DFT results

interstitial O near the Si4O5N2/Si(001) interface, 0.5 Å into the amorphous Si4O5N2 from interface 1, bonded to 2 Si at charge 0; TASK (remark: one site in one model; shallow levels aren't counted; the defect moves or rebonds away from this site); single stable charge state over the full range of E_F in the Si gap: 0.00 e
regular Si atom (as a self-trapping site) near the interface of La-doped HfO2/SiO2 on Si(001), in amorphous HfO2, 0.3 Å away from interface 3, which is the second interface between SiO2 and HfO2, with 5 bonds to O; HSE06 (remark: one site in one model; shallow levels aren't counted; a lower state of another sort isn't counted); single stable charge state over the full range of E_F in the Si gap: 0.00 e
interstitial O near the SiO2/Si(001) interface, 1.3 Å into the Si from interface 1, bonded to 2 Si at charge 0; r²SCAN (remark: one site in one model; shallow levels aren't counted; the defect moves or rebonds away from this site); single stable charge state over the full range of E_F in the Si gap: 0.00 e
a Si dangling bond (backed by three Si) with added SH near the interface of HfO2 on Si(001), 0.7 Å into the Si from interface 2, the lower (001) face of Si against HfO2; HISS (remark: one site in one model; shallow levels aren't counted; a lower structure may be missing; the passivant also bonds to other atoms; a nearby site is lower; a lower state of another sort isn't counted; its depth differs with its charge); single stable charge state over the full range of E_F in the Si gap: 0.00 e
O interstitial near the interfaces of a Hf0.5Zr0.5O2/SiO2/Si(001) gate stack, 0.1 Å into the amorphous Hf0.5Zr0.5O2 from interface 2, the first interface of SiO2 with Hf0.5Zr0.5O2, bonded to 1 Si + 2 Zr at charge 0, bonded to 1 Si + 2 Zr at charge -2; HSE06 (remark: one site in one model; shallow levels aren't counted; the defect moves or rebonds away from this site; its depth differs with its charge); single stable charge state over the full range of E_F in the Si gap: -2 e